Within ωB97M-V//ωB97X-D3(BJ), the gas-phase dissociation GePhCl3⁻ → GePhCl2 + Cl⁻ (remark: not checked against measurements) is found to have an E_diss at 0 K of 1.73 eV.
Within ωB97M-V//ωB97X-D3(BJ), the gas-phase dissociation GaCl3(NHMe2)⁺ (in loosely held pieces) → GaCl2(NHMe2)⁺ + Cl (remark: not checked against measurements) is found to have an E_diss at 0 K of 1.54 eV.